{"formula": "β-W(100) on FeNi3(100)", "xc": "r2SCAN+rVV10", "ideal work of separation (W_sep) [J/m²]": 5.99, "shortest distance across the interface [Å]": 2.40, "Φ(W) − Φ(FeNi3) [eV]": 0.43}
{"formula": "HoHg(100) on Mo2N(100)", "xc": "r2SCAN+rVV10", "ideal work of separation (W_sep) [J/m²]": 3.21, "shortest distance across the interface [Å]": 2.29, "Φ(HoHg) − Φ(Mo2N) [eV]": -0.62}
{"formula": "PbSe(110) on rhombohedral LaAlO3(11-20)", "xc": "r2SCAN+rVV10", "ideal work of separation (W_sep) [J/m²]": 0.62, "shortest distance across the interface [Å]": 2.47, "interface dipole (ID) [eV]": -0.24}
{"formula": "Pt(111) in contact with Sr-terminated SrZrO3(101) (orthorhombic perovskite type)", "xc": "r2SCAN+rVV10", "remark": "this method failed a lab check: a work of adhesion's change between two substrates", "separation work [J/m²]": 1.19, "work of adhesion (capped at twice the metal surface energy) [J/m²]": 1.19, "contact angle [deg]": 116}
{"formula": "Rh(111) in contact with Ta3N5(011) (pseudobrookite type)", "xc": "r2SCAN+rVV10", "remark": "this method failed its lab check", "separation work [J/m²]": 2.10, "work of adhesion (capped at twice the metal surface energy) [J/m²]": 2.10, "contact angle [deg]": 102}
{"formula": "Au(001) in contact with NbB(010) (CrB type)", "xc": "r2SCAN+rVV10", "separation work [J/m²]": 3.77, "work of adhesion (capped at twice the metal surface energy) [J/m²]": 2.79, "contact angle [deg]": 0, "interface distance d_int [Å]": 1.97}
{"formula": "Rh(001) in contact with BeO(10−10) (wurtzite type)", "xc": "r2SCAN+rVV10", "remark": "this method failed a lab check: a work of adhesion's change between two substrates", "separation work [J/m²]": 1.05, "work of adhesion (capped at twice the metal surface energy) [J/m²]": 1.05, "contact angle [deg]": 131}
{"formula": "TaNi3(010) on TaMoN(001)", "xc": "r2SCAN+rVV10", "ideal work of separation (W_sep) [J/m²]": 3.80, "shortest distance across the interface [Å]": 1.97, "Φ(TaNi3) − Φ(TaMoN) [eV]": 1.12}
{"formula": "P21/m Pt6Si5(001) on C2/m BaBiO3(001)", "xc": "r2SCAN+rVV10", "remark": "this method failed a lab check: work of separation", "ideal work of separation (W_sep) [J/m²]": 2.66}
{"formula": "CsF(110) on La2Hf2O7(110)", "xc": "r2SCAN+rVV10", "ideal work of separation (W_sep) [J/m²]": 0.64, "shortest distance across the interface [Å]": 2.09, "interface dipole (ID) [eV]": -1.41}
{"formula": "Nb3Si2(100) on ThIr5(10-10)", "xc": "r2SCAN+rVV10", "ideal work of separation (W_sep) [J/m²]": 4.92, "shortest distance across the interface [Å]": 2.26, "Φ(Nb3Si2) − Φ(ThIr5) [eV]": -2.19}
{"formula": "LiBr(100) on hexagonal GaN(11-20)", "xc": "r2SCAN+rVV10", "ideal work of separation (W_sep) [J/m²]": 1.25, "shortest distance across the interface [Å]": 1.99, "interface dipole (ID) [eV]": -0.81}
{"formula": "CaTiO3(001) on InGaSb2(100) [zincblende (110)]", "xc": "r2SCAN+rVV10", "ideal work of separation (W_sep) [J/m²]": 0.50, "shortest distance across the interface [Å]": 2.19, "interface dipole (ID) [eV]": -0.86}
{"formula": "CuAu(101) in contact with V-terminated V2AlC(0001) (211 MAX type)", "xc": "r2SCAN+rVV10", "separation work [J/m²]": 4.08, "work of adhesion (capped at twice the metal surface energy) [J/m²]": 2.81, "contact angle [deg]": 0, "interface distance d_int [Å]": 2.14}
{"formula": "Pnnm OsP2(010) on C2/m Ga4GeO8(20-1)", "xc": "r2SCAN+rVV10", "ideal work of separation (W_sep) [J/m²]": 0.64, "shortest distance across the interface [Å]": 1.72, "interface dipole (ID) [eV]": -0.22}
{"formula": "Pr2O2Te(101) on HfSe3(101)", "xc": "r2SCAN+rVV10", "ideal work of separation (W_sep) [J/m²]": 0.55, "shortest distance across the interface [Å]": 3.04, "interface dipole (ID) [eV]": -2.36}
{"formula": "Y2C(10-14) on LiPb(01-12)", "xc": "r2SCAN+rVV10", "ideal work of separation (W_sep) [J/m²]": 1.48, "shortest distance across the interface [Å]": 2.29, "Φ(Y2C) − Φ(LiPb) [eV]": -1.05}
{"formula": "Al3Sc(111) in contact with Al2O3(100) (β-gallia structure)", "xc": "r2SCAN+rVV10", "remark": "this method failed a lab check: a work of adhesion's change between two substrates", "separation work [J/m²]": 0.44, "work of adhesion (capped at twice the metal surface energy) [J/m²]": 0.44, "contact angle [deg]": 135}
{"formula": "PtCoO2(01-12) on Y2C3(110)", "xc": "r2SCAN+rVV10", "ideal work of separation (W_sep) [J/m²]": 2.65, "shortest distance across the interface [Å]": 2.14, "Φ(PtCoO2) − Φ(Y2C3) [eV]": 1.98}
{"formula": "K2Pt(110) on ScNiBi(110)", "xc": "r2SCAN+rVV10", "ideal work of separation (W_sep) [J/m²]": 1.26, "shortest distance across the interface [Å]": 2.48, "interface dipole (ID) [eV]": -1.99}
{"formula": "CrO2(101) on BeO(10-10)", "xc": "r2SCAN+rVV10", "remark": "this method failed a lab check: work of separation", "ideal work of separation (W_sep) [J/m²]": 1.76}
{"formula": "TiSb2(110) on SiO2(101) [I-42d]", "xc": "r2SCAN+rVV10", "remark": "this method failed a lab check: work of separation", "ideal work of separation (W_sep) [J/m²]": 1.12}
{"formula": "CoAl(110) in contact with MoSi2(101) (molybdenum disilicide type)", "xc": "r2SCAN+rVV10", "separation work [J/m²]": 4.11, "work of adhesion (capped at twice the metal surface energy) [J/m²]": 4.11, "contact angle [deg]": 57, "interface distance d_int [Å]": 1.79}
{"formula": "As2O5(100) on ZnSnAs2(100)", "xc": "r2SCAN+rVV10", "ideal work of separation (W_sep) [J/m²]": 1.61, "shortest distance across the interface [Å]": 1.96, "interface dipole (ID) [eV]": 1.26}